Calculated properties

At the r2SCAN+rVV10 level, Ti2Ni-type PdMg₂ shows a current spin polarisation (positive for majority spin) of 0.00 %, an rms Fermi velocity of 5.87 10⁵ m/s, a minimum directional plasma frequency of 4.32 eV, a bulk resistivity times mean free path, ρ0λ of 17.0 10⁻¹⁶ Ω m², a best-axis ρλ product of 17.0 10⁻¹⁶ Ω m² and a ρλ along the worst axis of 17.0 10⁻¹⁶ Ω m².
At the r2SCAN level, L12 Al₃Sc shows a current spin polarisation (positive for majority spin) of 0.00 %, a minimum directional plasma frequency of 5.94 eV, a largest principal plasma frequency of 5.94 eV, a bulk resistivity times mean free path, ρ0λ of 13.2 10⁻¹⁶ Ω m², a best-axis ρλ product of 13.2 10⁻¹⁶ Ω m² and a ρλ along the worst axis of 13.2 10⁻¹⁶ Ω m².
At the r2SCAN+rVV10 level, Ta3Pd2 in I4/mmm shows a current spin polarisation (positive for majority spin) of 0.00 %, an rms Fermi velocity of 4.84 10⁵ m/s, a minimum directional plasma frequency of 3.14 eV, a bulk resistivity times mean free path, ρ0λ of 10.9 10⁻¹⁶ Ω m², a best-axis ρλ product of 8.5 10⁻¹⁶ Ω m² and a ρλ along the worst axis of 24.4 10⁻¹⁶ Ω m².
At the r2SCAN level, CdHf₄C₃ in P6₃/mmc, No. 194 shows a current spin polarisation (positive for majority spin) of 0.00 %, a minimum directional plasma frequency of 1.77 eV, a largest principal plasma frequency of 4.14 eV, a bulk resistivity times mean free path, ρ0λ of 24.7 10⁻¹⁶ Ω m², a best-axis ρλ product of 18.5 10⁻¹⁶ Ω m² and a ρλ along the worst axis of 76.7 10⁻¹⁶ Ω m².
At the r2SCAN+rVV10 level, AuTe₂I in Pmma, No. 51 shows a current spin polarisation (positive for majority spin) of 0.00 %, an rms Fermi velocity of 3.74 10⁵ m/s, a minimum directional plasma frequency of 0.58 eV, a bulk resistivity times mean free path, ρ0λ of 228.7 10⁻¹⁶ Ω m², a best-axis ρλ product of 137.7 10⁻¹⁶ Ω m² and a ρλ along the worst axis of 519.9 10⁻¹⁶ Ω m².
According to r2SCAN, In₄SrLi in Cmcm, No. 63 has a current spin polarisation (positive for majority spin) of 0.00 %, a minimum directional plasma frequency of 3.57 eV, a largest principal plasma frequency of 5.37 eV, a bulk resistivity times mean free path, ρ0λ of 19.9 10⁻¹⁶ Ω m², a best-axis ρλ product of 15.0 10⁻¹⁶ Ω m² and a ρλ along the worst axis of 29.1 10⁻¹⁶ Ω m².
At the r2SCAN level, Ni₂W in Immm, No. 71 shows a current spin polarisation (positive for majority spin) of 0.00 %, a minimum directional plasma frequency of 3.70 eV, a largest principal plasma frequency of 6.99 eV, a bulk resistivity times mean free path, ρ0λ of 9.1 10⁻¹⁶ Ω m², a best-axis ρλ product of 5.8 10⁻¹⁶ Ω m² and a ρλ along the worst axis of 16.6 10⁻¹⁶ Ω m².
According to r2SCAN, TaNi4Al3 in R-3m has a current spin polarisation (positive for majority spin) of 0.00 %, a minimum directional plasma frequency of 3.53 eV, a largest principal plasma frequency of 3.62 eV, a bulk resistivity times mean free path, ρ0λ of 14.5 10⁻¹⁶ Ω m², a best-axis ρλ product of 14.1 10⁻¹⁶ Ω m² and a ρλ along the worst axis of 14.7 10⁻¹⁶ Ω m².
According to r2SCAN, RhHf₃ in Cmcm, No. 63 has a current spin polarisation (positive for majority spin) of 0.00 %, a minimum directional plasma frequency of 2.47 eV, a largest principal plasma frequency of 3.26 eV, a bulk resistivity times mean free path, ρ0λ of 15.8 10⁻¹⁶ Ω m², a best-axis ρλ product of 12.5 10⁻¹⁶ Ω m² and a ρλ along the worst axis of 18.9 10⁻¹⁶ Ω m².
At the r2SCAN level, AgZrSc₂ in Fm-3m, No. 225 shows a current spin polarisation (positive for majority spin) of 10 %, a minimum directional plasma frequency of 3.16 eV, a largest principal plasma frequency of 3.16 eV, a bulk resistivity times mean free path, ρ0λ of 21.1 10⁻¹⁶ Ω m², a best-axis ρλ product of 21.1 10⁻¹⁶ Ω m² and a ρλ along the worst axis of 21.1 10⁻¹⁶ Ω m².
At the r2SCAN+rVV10 level, Ni2Se3 in P-31c shows a current spin polarisation (positive for majority spin) of 10 %, an rms Fermi velocity of 3.31 10⁵ m/s, a minimum directional plasma frequency of 2.40 eV, a bulk resistivity times mean free path, ρ0λ of 26.1 10⁻¹⁶ Ω m², a best-axis ρλ product of 19.3 10⁻¹⁶ Ω m² and a ρλ along the worst axis of 31.6 10⁻¹⁶ Ω m².
At the r2SCAN level, B19 IrMo shows a current spin polarisation (positive for majority spin) of 0.00 %, a minimum directional plasma frequency of 6.56 eV, a largest principal plasma frequency of 7.34 eV, a bulk resistivity times mean free path, ρ0λ of 7.0 10⁻¹⁶ Ω m², a best-axis ρλ product of 5.9 10⁻¹⁶ Ω m² and a ρλ along the worst axis of 8.2 10⁻¹⁶ Ω m².